Computed values

crystal, case, theory, remark, result
a-InGaZnO₄ (cooling rate 3 K/ps), "O atom (bonded to 2 In and 1 Ga; to 2 In, 1 Ga and 1 Zn without the defect; 2.77 Å from the defect) at an O vacancy (charge +2; the missing O was bonded to 3 In; nearest metals In at 1.9 Å, In at 2.3 Å, In at 2.3 Å, Ga at 3.0 Å and Ga at 3.5 Å)", LAK on r2SCAN geometries, such values missed their lab check; a learned potential made the glass, C_Q(¹⁷O) 3.61 MHz
amorphous indium gallium zinc oxide with an atomic ratio of In:Ga:Zn = 1:1:2, "O atom (bonded to 3 In and 1 Zn; 2.93 Å from the defect) at interstitial H (charge -1; as H on metal; nearest metals Zn at 1.7 Å, Zn at 1.9 Å, In at 2.2 Å, Zn at 2.7 Å and Ga at 3.5 Å)", DFT (r2SCAN), such values missed their lab check; a learned potential made the glass; usually not the lowest form at this charge, C_Q(¹⁷O) 3.58 MHz; asymmetry ηQ of the quadrupole coupling tensor 0.86